DFT results

Formula  System  Functional  Remark  Gallium 2p core-level binding energy minus its mean value in the film without defects [eV]
low-density non-crystalline InGaZnO₄ (mass density 4.75 g/cm³)  Ga atom (neighbours O at 1.95, 1.99 and 2.02 Å; H at 1.56 and 1.85 Å; nearest metal Ga at 2.94 Å; 1.56 Å from the defect) at an O vacancy holding two H (charge 0; as two H on metals; the missing O was bonded to 1 Ga and 2 Zn; nearest metals Ga at 1.8 Å, Zn at 2.0 Å, Zn at 2.8 Å, In at 2.9 Å and Ga at 3.7 Å)  r2SCAN ΔSCF  not checked against measurements; a learned potential made the glass  -0.02